{"formula": "rutile cell of 8 TiO2 formula units with 2 Ti replaced with Al and 1 O atom removed", "case": "lowest-energy config. found, (100) film, ε_biaxial = +2%, SG P1, ideal rutile a, b, c axes", "xc": "PBEsol on r2SCAN+rVV10 geometries", "remark": "not checked against measurements", "site-averaged aa component of the O Born effective charge tensor [e]": -2.46, "⟨Z*bb⟩ of O [e]": -2.59, "mean Born effective charge Z*cc of O [e]": -2.99}